Calculated properties

orthorhombic Ni5Al3 [No. 65] (no deviation from stoichiometry, axial ratio b/a greater than 1) was studied in RPBE + transition-state theory with r2SCAN vibrations (remark: the same calculation in r2SCAN missed its lab check on diffusion in compounds; a lower path may exist), where its Arrhenius activation energy at 300 °C of the net-transport (not tracer) diffusivity of Ni (along a) equals 2.14 eV, its log10 of the net-transport (not tracer) diffusivity of Ni in cm²/s at 100 °C (along a) equals -30.6, its log10 of the net-transport (not tracer) diffusivity of Ni in cm²/s at 300 °C (along a) equals -20.5 and its log10 of the net-transport (not tracer) diffusivity of Ni in cm²/s at 400 °C (along a) equals -17.7. trigonal Ni2Al3 [No. 164] (no deviation from stoichiometry) was studied in RPBE + transition-state theory with r2SCAN vibrations (remark: the same calculation in r2SCAN missed its lab check on diffusion in compounds; leaves out a mechanism that could be faster; a lower path may exist), where its Arrhenius activation energy at 300 °C of the net-transport (not tracer) diffusivity of Ni (along c) equals 3.09 eV, its log10 of the net-transport (not tracer) diffusivity of Ni in cm²/s at 100 °C (along c) equals -42.3, its log10 of the net-transport (not tracer) diffusivity of Ni in cm²/s at 300 °C (along c) equals -27.7 and its log10 of the net-transport (not tracer) diffusivity of Ni in cm²/s at 400 °C (along c) equals -23.6. orthorhombic NiSi [No. 62] (Si-rich by 0.2 at.%) was studied in PBEsol + transition-state theory with r2SCAN vibrations (remark: the same calculation in r2SCAN missed its lab check on diffusion in compounds; a lower path may exist), where its Arrhenius activation energy at 300 °C of the net-transport (not tracer) diffusivity of Ni (along b) equals 2.05 eV, its log10 of the net-transport (not tracer) diffusivity of Ni in cm²/s at 100 °C (along b) equals -31.1, its log10 of the net-transport (not tracer) diffusivity of Ni in cm²/s at 300 °C (along b) equals -21.4 and its log10 of the net-transport (not tracer) diffusivity of Ni in cm²/s at 400 °C (along b) equals -18.8. orthorhombic Ni2Si [No. 62] (Si-rich by 0.2 at.%) was studied in RPBE + transition-state theory with r2SCAN vibrations (remark: the same calculation in r2SCAN missed its lab check on diffusion in compounds; a lower path may exist), where its Arrhenius activation energy at 300 °C of the net-transport (not tracer) diffusivity of Ni (along a) equals 1.19 eV, its log10 of the net-transport (not tracer) diffusivity of Ni in cm²/s at 100 °C (along a) equals -20.0, its log10 of the net-transport (not tracer) diffusivity of Ni in cm²/s at 300 °C (along a) equals -14.3 and its log10 of the net-transport (not tracer) diffusivity of Ni in cm²/s at 400 °C (along a) equals -12.8. Within r2SCAN + transition-state theory with r2SCAN vibrations, orthorhombic Al3Ni [No. 62] (no deviation from stoichiometry) (remark: this method missed its lab check on diffusion in compounds; leaves out a mechanism that could be faster; a lower path may exist) is found to have a Arrhenius activation energy at 300 °C of the net-transport (not tracer) diffusivity of Ni (along c) of 2.56 eV, a log10 of the net-transport (not tracer) diffusivity of Ni in cm²/s at 100 °C (along c) of -35.4, a log10 of the net-transport (not tracer) diffusivity of Ni in cm²/s at 300 °C (along c) of -23.3, a log10 of the net-transport (not tracer) diffusivity of Ni in cm²/s at 400 °C (along c) of -20.0, a prefactor of the net-transport (not tracer) diffusivity of Ni (along c) of 0.2 cm²/s and an activation volume of the net-transport (not tracer) diffusivity of Ni (along c) of 0.27 atomic volumes. cubic NiAl [No. 221] (Ni-rich by 0.2 at.%) was studied in r2SCAN + transition-state theory with r2SCAN vibrations (remark: this method missed its lab check on diffusion in compounds; a lower path may exist), where its Arrhenius activation energy at 300 °C of the net-transport (not tracer) diffusivity of Ni equals 3.05 eV, its log10 of the net-transport (not tracer) diffusivity of Ni in cm²/s at 100 °C equals -44.9, its log10 of the net-transport (not tracer) diffusivity of Ni in cm²/s at 300 °C equals -30.7, its log10 of the net-transport (not tracer) diffusivity of Ni in cm²/s at 400 °C equals -26.7, its prefactor of the net-transport (not tracer) diffusivity of Ni equals 0.0001 cm²/s and its activation volume of the net-transport (not tracer) diffusivity of Ni equals 1.13 atomic volumes.